DFT results

* TiPdSi₄ (space group R3̄m, No. 166): GGA-PBE formation enthalpy -0.28 eV atom⁻¹
* NiCuBC (space group Amm2, No. 38): GGA-PBEsol formation enthalpy 0.33 eV atom⁻¹
* ErGd₂Ni₆Al₉ (space group P6/mmm, No. 191): PBE+U formation enthalpy -0.65 eV atom⁻¹
* ScAuSi (space group P6̄m2, No. 187): PET-OMat-S (machine-learned potential) formation enthalpy -0.75 eV atom⁻¹
* CdMg6Se2Te5 (space group R3m): MACE-MPA-0 (machine-learned potential) formation enthalpy -0.92 eV atom⁻¹
* Co5Pd2 (space group C2/m): GGA-PBEsol formation enthalpy 0.06 eV atom⁻¹
* NiAs-type platinum monobismuthide: DFT-LDA (remark: doubtful: it includes the strain energy of another functional's geometry) formation enthalpy -0.24 eV atom⁻¹
* ZrTaSi4 (space group P2): r²SCAN formation enthalpy -0.47 eV atom⁻¹
* TaNbN₂ (space group P4/mmm, No. 123): PET-MAD-S 1.6 (machine-learned potential) formation enthalpy -1.06 eV atom⁻¹
* SnGeSi2O8 (space group Pmmm): GGA-PBEsol formation enthalpy -2.17 eV atom⁻¹
* V₂SnO₅ (space group Cmc2₁, No. 36): PBE+U formation enthalpy -2.24 eV atom⁻¹
* CoPt₂NiAl₄ (space group Amm2, No. 38): PET-OMat-S (machine-learned potential) formation enthalpy -0.77 eV atom⁻¹